DFT results

InAs-based alloy (GaAs fraction: 47%, dopant: Zn, doping level: 10^19.3/cm³, growth temp.: 500 °C, anion share: 0.2) by our DFT code (r2SCAN) => log10 of the hole concentration in cm⁻³ 19.30, log₁₀(compensating charge density/cm⁻³) 13.9, solute supersaturation Δμ -0.0799 eV
K2LiYF6 in Fm-3m by r²SCAN => cell volume per atom 15 Å^3/atom
CaLa2S3F2 in P4/nmm by HSE06 => calculated Eg 2.2 eV
orthorhombic thorium monosilicide (ThSi) in Cmcm, (111) facet by PBE => specific surface energy 1.1 J/m²
hexagonal actinium gallium germanide (AcGaGe) in P-6m2, (10-11) facet by r²SCAN => specific surface energy 0.7 J/m²
beta-CsBiS2, point defect P_S by r2SCAN+rVV10, against HSE06's band edges => depth of the deepest CTL from the closest band edge 1.10 eV, depth of the donor charge transition level from the CBM 1.10 eV, height of the impurity acceptor level above the valence-band edge 1.24 eV
monoclinic sodium erbium chloride (Na3ErCl6) in P21/c by HSE06 (remark: 4f levels left out) => calculated Eg 6.8 eV
rhombohedral vanadium molybdenum sulfide (V2Mo5S13) in R3 by r²SCAN => D_calc 4.61 g/cm3, cohesive energy of the solid 4.80 eV/atom
sodium-doped SnSe with a dopant concentration of 10^18.9 cm⁻³, grown at 400 °C with anion share 1 and a hydrogen partial pressure of 10^−3 bar by VASP (PBEsol with hybrid band edges) => log10 of the hole concentration in cm⁻³ 18.95, acceptor ionization energy EA 0.00163 eV, log₁₀(compensating charge density/cm⁻³) 13.31, solute supersaturation Δμ -0.247 eV
10^15.8 cm⁻³ Zn-doped GaAs from growth at 875 °C and anion share 0.5 by our DFT code (r2SCAN) (remark: in holes, at the solubility limit) => log10 of the doping limit per cubic centimeter 20.65
tetragonal lanthanum cobalt boride (LaCo4B4) in P42/n by r²SCAN => magnetic moment 0.3 μB per atom
tetragonal cesium platinum phosphide (CsPt4P) in P4/mmm by r²SCAN => formation energy per atom -0.2 eV/atom
orthorhombic barium aluminum phosphide (Ba3AlP3) in Cmce by r2SCAN+rVV10 => calculated Eg 0.9 eV
hexagonal CaRu6SiP3 (10-11) in P-6m2 by PET-MAD => MLIP transition-state energy for N2 dissociation on MLIP-relaxed structures 0.00 eV, E_ads(N2, molecular) (MLIP energies and geometries) -1.25 eV, dissociative adsorption energy of N2 with fragments on neighboring sites, relaxed and evaluated with a machine-learned potential -1.01 eV
InAs with 47% GaAs, doped with 10^16.1 cm⁻³ Mg, grown at 500 °C with anion share 0.2 and 10^−1 bar of hydrogen, annealed at 400 °C by VASP (PBEsol) (remark: an upper limit) => log₁₀(compensating charge density/cm⁻³) 12
thallium in iridium at 720°C by VASP (PBE) => solute–vacancy binding energy 0.525 eV, solute relaxation volume Ω_rel 6.99 Å³, jump attempt frequency 2.01 THz, base-10 logarithm of the solute diffusivity D in cm²/s -18.62